TaWRh<sub>3</sub>Co<sub>3</sub> in #115; SevenNet-0 (machine-learned potential); lowest ω<sub>opt</sub>(Γ) (< 0 if imaginary) 71.48 cm-1
Fe<sub>7</sub>Pt<sub>8</sub>Ni in #65; MACE-MPA-0 (machine-learned potential); lowest ω<sub>opt</sub>(Γ) (< 0 if imaginary) 57.26 cm-1
InGaAlAs<sub>3</sub> in #8; DFT-PBEsol; lowest ω<sub>opt</sub>(Γ) (< 0 if imaginary) 60.48 cm-1
LiY<sub>3</sub>Pd<sub>2</sub>Cd<sub>2</sub> in #166; PET-OMat-S (machine-learned potential); lowest ω<sub>opt</sub>(Γ) (< 0 if imaginary) 48.63 cm-1
Ge2Si in P-3m1; DFT (LDA); lowest ω<sub>opt</sub>(Γ) (< 0 if imaginary) 66.86 cm-1
CoPd in #187, +1.5% [0001] uniaxial strain, lateral dimensions fixed; MACE-MPA-0 (machine-learned potential); lowest ω<sub>opt</sub>(Γ) (< 0 if imaginary) 117.6 cm-1
ordered Mg<sub>0.5</sub>Zn<sub>0.5</sub>Se in #186, +3.6% biaxial strain in (0001), no Poisson relaxation; PET-OMat-S+D3(BJ) (machine-learned potential); lowest ω<sub>opt</sub>(Γ) (< 0 if imaginary) 36.34 cm-1
NbNiSi in #216; AM05; lowest ω<sub>opt</sub>(Γ) (< 0 if imaginary) 263.1 cm-1
Ba<sub>2</sub>Ag<sub>2</sub>PBi in #187; PBE+D3; lowest ω<sub>opt</sub>(Γ) (< 0 if imaginary) 19.86 cm-1
Y<sub>5</sub>GaN<sub>6</sub> in #187; PET-OMAD-S (machine-learned potential); lowest ω<sub>opt</sub>(Γ) (< 0 if imaginary) 88.00 cm-1
Fe<sub>3</sub>Co<sub>2</sub>Ni in #10; MEAM (force field); lowest ω<sub>opt</sub>(Γ) (< 0 if imaginary) 65.68 cm-1
ordered PbTe<sub>0.5</sub>S<sub>0.5</sub> in #166; DFT-PBE; lowest ω<sub>opt</sub>(Γ) (< 0 if imaginary) 19.02 cm-1